{"formula": "CoHf4Si", "sg": "I422", "case": "lattice fixed to that of Ta4CoSi", "xc": "r²SCAN", "density of electronic states g(E) within roughly 0.2 eV on either side of the Fermi level [states/eV per atom]": 0.771, "orientationally averaged unscreened plasma frequency [eV]": 2.872, "intraband plasma energy for polarisation parallel to the basal plane [eV]": 2.107, "unscreened plasma frequency along c [eV]": 3.984, "mean ρ0 × λ over crystal directions [10⁻¹⁶ Ω m²]": 17.13, "in-plane ρ0 × λ (⊥ c) [10⁻¹⁶ Ω m²]": 27.42}
{"formula": "Ti4WNi3", "sg": "P4/mmm", "xc": "r2SCAN+rVV10", "density of electronic states g(E) within roughly 0.2 eV on either side of the Fermi level [states/eV per atom]": 1.178}